DFT (r2SCAN) run on MgNa2SiTe4 in I-4, tetragonal (remark: doubtful: it relaxed to a cell whose proportions differ from the given one's by over 8%) finished: V/N = 34 Å3/atom